Simulation summary

According to MACE-MPA-0+D3(BJ) (machine-learned potential), ordered Hg₀.₇₅Zn₀.₂₅Te (Amm2) (under 2 GPa) (remark: without LO-TO splitting) has an ω_max(Γ) of 174 cm⁻¹.
At the MACE-MPA-0 (machine-learned potential) level, SrMg₅ (P6/mmm) (remark: without LO-TO splitting) shows an ω_max(Γ) of 230 cm⁻¹.
According to GGA-PBEsol, MgYScNi₂ (I4̄m2) (in the unit cell of MgYScPt₂) (remark: without LO-TO splitting) has an ω_max(Γ) of 320 cm⁻¹.
According to r²SCAN+D3(BJ), BiAsSe₃ (R3m) (remark: without LO-TO splitting) has an ω_max(Γ) of 221 cm⁻¹.
According to r²SCAN, NbPd2 (Immm) (remark: without LO-TO splitting) has an ω_max(Γ) of 196 cm⁻¹.
At the SevenNet-l3i5 (machine-learned potential) level, CaPtAuIn (R3m) (remark: without LO-TO splitting) shows an ω_max(Γ) of 194 cm⁻¹.
According to r²SCAN, MgCd4Se5 (R3m) (+1.2% biaxial strain in the (0001) plane) (remark: without LO-TO splitting) has an ω_max(Γ) of 297 cm⁻¹.
According to r²SCAN, Na₂LiTlI₄ (Cmmm) (remark: without LO-TO splitting) has an ω_max(Γ) of 188 cm⁻¹.
At the GGA-PBEsol level, RuAsTe (P21/c) (+1.8% shear strain between [100] and [010]) (remark: without LO-TO splitting) shows an ω_max(Γ) of 304 cm⁻¹.
According to r²SCAN, Mg4SnSe2Te3 (R3m) (+1% biaxial strain in the (0001) plane) (remark: without LO-TO splitting) has an ω_max(Γ) of 285 cm⁻¹.
At the r²SCAN level, Cs₂RbTlCl₄ (I4/mmm) ([001] axis strained uniaxially by +1%) (remark: without LO-TO splitting) shows an ω_max(Γ) of 136 cm⁻¹.
At the GGA-PBEsol level, Cd₃Zn₂STe₄ (R3m) (remark: without LO-TO splitting) shows an ω_max(Γ) of 298 cm⁻¹.
At the GGA-PBEsol level, MoNiAs (P6̄2m) (remark: without LO-TO splitting) shows an ω_max(Γ) of 303 cm⁻¹.
At the CHGNet 0.3.0 (machine-learned potential) level, BaMnWO₆ (P312) ([112̄0] axis strained uniaxially by +1%) (remark: without LO-TO splitting) shows an ω_max(Γ) of 695 cm⁻¹.
At the PET-OMat-S+D3(BJ) (machine-learned potential) level, CuZnGaSe₃ (Cm) (remark: without LO-TO splitting) shows an ω_max(Γ) of 262 cm⁻¹.
At the r²SCAN level, ordered Al₀.₅In₀.₅N (P4̄m2) ([100] axis strained uniaxially by +1%) (remark: without LO-TO splitting) shows an ω_max(Γ) of 641 cm⁻¹.